Simulation summary

CuZnAl [F-43m] by DFT (r2SCAN) → formation energy -0.1 eV per atom